First-principles data

| Crystal | System | Functional | Remark | Infrared intensity (per cell, field normal to the surface) [km/mol] |
|---|---|---|---|---|
| bare Si(001) slab with the (2×1) reconstruction | band of the Ge-H stretch of GeH bonded to three Si (one mode per cell) at the reacting site after the step AsH3(g) → AsH2* + H* (at the two atoms of one dimer (bare Si and bare Ge)), cell area 2.4 nm² | rev-vdW-DF2 | not checked against measurements; the product may have lower forms | 18 |